Task: estimate the LDA (VWN) result for delta-NbNi3 (+1.6% equibiaxial strain in (010)).
Answer: DOS within ~0.2 eV of EF 0.652 states/eV per atom

Task: estimate the LDA result for Zr2WV3 (space group R-3m).
Answer: DOS within ~0.2 eV of EF 1.500 states/eV per atom

Q: What does SCAN give for trigonal Nb3TiC2Sn2 (space group P3m1)?
A: The DOS within ~0.2 eV of EF is 0.454 states/eV per atom.

Task: estimate the LDA result for rhombohedral La2PtTe (space group R-3m).
Answer: DOS within ~0.2 eV of EF 0.551 states/eV per atom and ⟨vF⟩ 3.072 10⁵ m/s

Q: What does r2SCAN give for tetragonal MgPt2In (space group I4/mmm) (+1.5% equibiaxial strain in (001))?
A: The DOS within ~0.2 eV of EF is 0.346 states/eV per atom, the ⟨vF⟩ is 7.863 10⁵ m/s, the ΔE vs. the undeformed cell is 4.565 meV atom⁻¹ and the avg. in-plane stress (+ = tension) is 2.513 GPa.

Task: estimate the PBEsol result for LaAg2GeSi (space group I4mm) (+2.4% biaxial strain in the (001) plane, other dimensions held).
Answer: DOS within ~0.2 eV of EF 0.279 states/eV per atom, ΔE vs. the undeformed cell 14.61 meV atom⁻¹ and avg. in-plane stress (+ = tension) 4.612 GPa

Task: estimate the PBEsol+SOC result for tetragonal CaIrRuGe2 (space group I-4m2) (with the lattice vectors of CaCoRuGe2).
Answer: DOS within ~0.2 eV of EF 0.529 states/eV per atom

Task: estimate the PBEsol result for MnP-type WP (space group Pnma) (uniaxial [100] strain of -2%).
Answer: DOS within ~0.2 eV of EF 0.403 states/eV per atom, ΔE vs. the undeformed cell 5.162 meV atom⁻¹ and uniaxial stress (tension positive) -5.930 GPa

Q: What does PBEsol give for hexagonal BaLa (space group P-6m2) (with the lattice vectors of BaSr)?
A: The DOS within ~0.2 eV of EF is 2.281 states/eV per atom, the ⟨vF⟩ is 1.781 10⁵ m/s, the Drude ħω_p (rms average over x, y and z) is 2.339 eV, the ab-plane unscreened plasma frequency is 2.287 eV, the orientation-averaged ρλ product is 18.89 10⁻¹⁶ Ω m² and the basal-plane resistivity scaling figure of merit (ρ0λ) is 21.78 10⁻¹⁶ Ω m².

Q: What does PBEsol give for monoclinic SrRu2S4O2 (space group C2) (+2% equibiaxial strain in (001))?
A: The DOS within ~0.2 eV of EF is 0.428 states/eV per atom, the ΔE vs. the undeformed cell is 6.746 meV atom⁻¹ and the avg. in-plane stress (+ = tension) is 2.980 GPa.

Task: estimate the PBEsol result for monoclinic SnSiC (space group Cm).
Answer: DOS within ~0.2 eV of EF 0.262 states/eV per atom

Task: estimate the PBEsol result for Ca4Pt2FeNiN2 (space group I4/mmm) (-0.8% biaxial strain in the (001) plane).
Answer: DOS within ~0.2 eV of EF 0.366 states/eV per atom, spin polarization ratio near the Fermi energy -9.50 %, maximum local spin moment 1.282 μ_B, ΔE vs. the undeformed cell 1.220 meV atom⁻¹ and avg. in-plane stress (+ = tension) -1.449 GPa

Task: estimate the PBEsol+SOC result for Ti3Ru2CoAl3 (space group P-62m).
Answer: DOS within ~0.2 eV of EF 0.730 states/eV per atom

Q: What does HSE06 give for tetragonal Ti3ReNi2 (space group P4/mmm)?
A: The DOS within ~0.2 eV of EF is 0.704 states/eV per atom.

Q: What does HSE06 give for hexagonal NbPdAl (space group P63/mmc) (with the lattice vectors of NbPdGa)?
A: The DOS within ~0.2 eV of EF is 0.576 states/eV per atom.

Task: estimate the r2SCAN result for cubic Ba4O3F (space group Pm-3m).
Answer: DOS within ~0.2 eV of EF 0.232 states/eV per atom